First-principles data

alpha-cristobalite SiO₂ (101) surface carrying 4.9 × 10¹⁴ single silanols/cm², band of the O-H stretch of OH bonded to Hf (the 3rd highest in wavenumber of 3 such; one mode per cell) at the reacting site before the step Hf-O-H* + ZnEt2 → Hf-O-ZnEt* + C2H6 (earlier: HfCl4 binds at O-H and loses Cl as HCl, then H2O replaces the grafted group's Cl with OH, releasing HCl (three times)), 1.6 nm² cell
functional: GGA-PBEsol
remark: not checked against measurements; rough, from few k-points
I_IR per cell (in-plane, x + y): 51 km/mol